As2 La5 Sb2 (Cmce, No. 64) | r2SCAN+rVV10 | N(EF) 0.89 per eV per atom
Au1 Se1 Y2 (Cmcm, No. 63) | DFT (r2SCAN) | N(EF) 0.47 per eV per atom
Ni3CrSe4 (P-43m) | DFT (r2SCAN) | N(EF) 0.70 per eV per atom
Ca2 Pt3 Si5 (Ibam, No. 72) | DFT (r2SCAN) | N(EF) 0.27 per eV per atom